Calculations on C2/m Ni3Sn4(100) on Pnna SnWO4(100) with r²SCAN+rVV10 with HSE06 band edges (remark: this method failed a lab check: a barrier's change between two metals on one substrate) yield an n-type Schottky barrier of 0.174 eV and a p-type Schottky barrier of 1.60 eV.
With r²SCAN+rVV10 with HSE06 band edges, we obtain for TiN(001) deposited on Sc2Si2O7(110) (thortveitite type) an n-type Schottky barrier of 1.40 eV.
Calculations on P6_3/mmc Tb(0001) on P6_3mc AlN(10-10), lattice match 3 with r²SCAN+rVV10 with HSE06 band edges (remark: this method failed a lab check: a barrier's change between two metals on one substrate; 4f levels left out) yield an n-type Schottky barrier of 2.23 eV and a p-type Schottky barrier of 3.42 eV.
Calculations on P63/mmc Ru(0001) on Fm-3m Na2S(111) with r²SCAN+rVV10 with HSE06 band edges (remark: this method failed a lab check: a barrier's change between two metals on one substrate) yield an n-type Schottky barrier of 1.87 eV and a p-type Schottky barrier of 1.72 eV.
Calculations on the HfSiS/single-layer MoTe2 junction with r²SCAN+rVV10 with HSE06 band edges (remark: this method failed a lab check: a barrier's change between two contacts, against spectra) yield an n-type Schottky barrier of 1.00 eV and a p-type Schottky barrier of 0.375 eV.
Calculations on Pm-3n W(111) on P63mc InN(0001)A with r²SCAN+rVV10 with HSE06 band edges (remark: this method failed a lab check: a barrier's change between two metals on one substrate) yield an n-type Schottky barrier of -0.842 eV and a p-type Schottky barrier of 1.53 eV.
With r²SCAN+rVV10 with HSE06 band edges, we obtain for Pm-3m ScPd3(111) on P-3m1 Ge2Sb2Te5(0001) (remark: this method failed a lab check: a barrier's change between two metals on one substrate) an n-type Schottky barrier of -0.0600 eV and a p-type Schottky barrier of 0.393 eV.
With r²SCAN+rVV10 with HSE06 band edges, we obtain for Pnnm CuSe2(010) on R-3c InF3(01-12) (remark: this method failed a lab check: a barrier's change between two metals on one substrate) an n-type Schottky barrier of 1.23 eV and a p-type Schottky barrier of 5.21 eV.
Calculations on Si(001) covered by Y with r²SCAN with HSE06 band edges yield an n-type Schottky barrier of 0.124 eV and a p-type Schottky barrier of 0.995 eV. When Y on Si is measured, the Schottky barrier for electrons is 0.39 eV (n-type Si, contact is silicide formed by reaction of the metal) and the Schottky barrier for holes is 0.7 eV (p-type).
Calculations on P-6m2 WC(10-11) on Pnma SrTa2O6(100) with r²SCAN+rVV10 with HSE06 band edges (remark: this method failed a lab check: a barrier's change between two metals on one substrate) yield an n-type Schottky barrier of 0.284 eV and a p-type Schottky barrier of 4.52 eV.
Calculations on Pa-3 PdAs2(100) on P4mm BaTiO3(210) with r²SCAN+rVV10 with HSE06 band edges (remark: this method failed a lab check: a barrier's change between two metals on one substrate) yield an n-type Schottky barrier of 0.282 eV and a p-type Schottky barrier of 3.00 eV.
Calculations on IrSi on Si(001) with r²SCAN with HSE06 band edges yield an n-type Schottky barrier of 0.646 eV and a p-type Schottky barrier of 0.473 eV. Experimentally, IrSi on Si has a Schottky barrier for electrons of 0.93 eV and a Schottky barrier for holes of 0.152 eV (p-type Si, infrared detector diode).
With r²SCAN with HSE06 band edges, we obtain for GaSb(110) covered by ZrC (remark: this method failed a lab check: a barrier's change between two contacts on one III–V crystal; this method failed a lab check: a barrier's change between two nitrides or other such compounds on Si or Ge) an n-type Schottky barrier of 0.331 eV and a p-type Schottky barrier of 0.207 eV.
Calculations on the Ti(0001)/single-layer SnSe2 junction with r²SCAN+rVV10 with HSE06 band edges (remark: the sheet didn't stay whole; this method failed a lab check: a barrier's change between two contacts, against spectra) yield an n-type Schottky barrier of 0.729 eV and a p-type Schottky barrier of 0.706 eV.
With r²SCAN+rVV10 with HSE06 band edges, we obtain for Pm-3m MgAg(110) on R-3m KSmS2(10-14), fit 2 (remark: this method failed a lab check: a barrier's change between two metals on one substrate; 4f levels left out) an n-type Schottky barrier of 0.426 eV and a p-type Schottky barrier of 2.66 eV.
With r²SCAN with HSE06 band edges, we obtain for Si(110) covered by LuSi an n-type Schottky barrier of 0.342 eV and a p-type Schottky barrier of 0.777 eV.
Calculations on Pm-3m TiRu(110) on C2/c Bi2Se3O10(100) with r²SCAN+rVV10 with HSE06 band edges (remark: this method failed a lab check: a barrier's change between two metals on one substrate) yield an n-type Schottky barrier of 1.56 eV and a p-type Schottky barrier of 3.13 eV.
Calculations on Fm-3m TiN(100) on Immm Li2PdO2(001) with r²SCAN+rVV10 with HSE06 band edges (remark: this method failed a lab check: a barrier's change between two metals on one substrate) yield an n-type Schottky barrier of 0.833 eV and a p-type Schottky barrier of 2.41 eV.
Calculations on AlSb(001) covered by Lu with r²SCAN with HSE06 band edges (remark: this method failed a lab check: a barrier's change between two contacts on one III–V crystal; this method failed a lab check: a barrier's change between two nitrides or other such compounds on Si or Ge) yield an n-type Schottky barrier of 0.826 eV and a p-type Schottky barrier of 0.745 eV.
With r²SCAN+rVV10 with HSE06 band edges, we obtain for P213 CoSi(100) on Imma Zn2SnO4(001) [spinel (100)] (remark: this method failed a lab check: a barrier's change between two metals on one substrate) an n-type Schottky barrier of 0.00854 eV and a p-type Schottky barrier of 2.81 eV.
Calculations on P6_3/mcm Zr5Si3(0001) on I4/mcm TlInSe2(100) with r²SCAN+rVV10 with HSE06 band edges (remark: this method failed a lab check: a barrier's change between two metals on one substrate) yield an n-type Schottky barrier of 0.0151 eV and a p-type Schottky barrier of 0.933 eV.
With r²SCAN+rVV10 with HSE06 band edges, we obtain for Pmmn Ag3Sn(100) on R-3m RbTbSe2(10-14) (remark: this method failed a lab check: a barrier's change between two metals on one substrate; 4f levels left out) an n-type Schottky barrier of 1.02 eV and a p-type Schottky barrier of 1.52 eV.
Calculations on Pm-3m TbHg(100) on R-3m AgScO2(01-12) with r²SCAN+rVV10 with HSE06 band edges (remark: this method failed a lab check: a barrier's change between two metals on one substrate; 4f levels left out) yield an n-type Schottky barrier of 1.19 eV and a p-type Schottky barrier of 2.34 eV.
Calculations on Pm-3m CuAu3(110) on Fdd2 Ba3P4(010), lattice match 3 with r²SCAN+rVV10 with HSE06 band edges (remark: this method failed a lab check: a barrier's change between two metals on one substrate) yield an n-type Schottky barrier of 0.459 eV and a p-type Schottky barrier of 0.611 eV.
Calculations on Im-3m Ta(110) on I-42m Cu2CdGeSe4(001) with r²SCAN+rVV10 with HSE06 band edges (remark: this method failed a lab check: a barrier's change between two metals on one substrate) yield an n-type Schottky barrier of 0.161 eV and a p-type Schottky barrier of 0.667 eV.
With r²SCAN+rVV10 with HSE06 band edges, we obtain for Fm-3m Pb(100) on C2/m Al2O3(100) (remark: this method failed a lab check: a barrier's change between two metals on one substrate) an n-type Schottky barrier of 2.51 eV and a p-type Schottky barrier of 4.13 eV.
With r²SCAN with HSE06 band edges, we obtain for Cd2SeTe(110) covered by Cr3Si (remark: this method failed a lab check: a barrier's change between two contacts on one III–V crystal; this method failed a lab check: a barrier's change between two nitrides or other such compounds on Si or Ge) an n-type Schottky barrier of -0.181 eV and a p-type Schottky barrier of 1.28 eV.
With r²SCAN+rVV10 with HSE06 band edges, we obtain for Fm-3m TiN(100) on P-3m1 SrMg2N2(0001) (remark: this method failed a lab check: a barrier's change between two metals on one substrate) an n-type Schottky barrier of 0.952 eV and a p-type Schottky barrier of 1.99 eV.
Calculations on I4/mmm NbPd3(112) on Pmc2_1 AlInN2(010) [wurtzite (10-10)] with r²SCAN+rVV10 with HSE06 band edges (remark: this method failed a lab check: a barrier's change between two metals on one substrate) yield an n-type Schottky barrier of 0.353 eV and a p-type Schottky barrier of 2.16 eV.
Calculations on CdTe(110) covered by PtSi with r²SCAN with HSE06 band edges (remark: this method failed a lab check: a barrier's change between two contacts on one III–V crystal; this method failed a lab check: a barrier's change between two nitrides or other such compounds on Si or Ge) yield an n-type Schottky barrier of 0.204 eV and a p-type Schottky barrier of 1.04 eV.
Calculations on the Nb(110)/single-layer SnO junction with r²SCAN+rVV10 with HSE06 band edges (remark: this method failed a lab check: a barrier's change between two contacts, against spectra) yield an n-type Schottky barrier of 1.58 eV and a p-type Schottky barrier of 2.41 eV.
With r²SCAN+rVV10 with HSE06 band edges, we obtain for P2_13 CoSi(110) on Pnma YAlO3(001) (remark: this method failed a lab check: a barrier's change between two metals on one substrate) an n-type Schottky barrier of 3.17 eV and a p-type Schottky barrier of 4.19 eV.